Computed values

Compound  Symmetry  System  Method  Density of states within about 0.2 eV of the Fermi energy [states/eV per atom]
monoclinic CoAuInSb  P2/m, monoclinic  -  mBEEF  0.474
monoclinic HfTa₄C₃N  Cm, monoclinic  ε_[100] = +0.5%, uniaxial  MVS  0.405